Compound, Case, Functional, Remark, Nuclear quadrupole coupling constant C_Q of ⁶⁷Zn [MHz], Electric field gradient asymmetry parameter
amorphous InGaZnO4 quenched at 270 K/ps, "Zn atom (bonded to 5 O; 3.26 Å from the defect) at interstitial H (charge -1; as H on metal; nearest metals Zn at 1.7 Å, In at 1.8 Å, Ga at 2.5 Å, Zn at 3.3 Å and Zn at 3.3 Å)", r2SCAN, such values missed their lab check; a learned potential made the glass; usually not the lowest form at this charge, 10.4, 0.38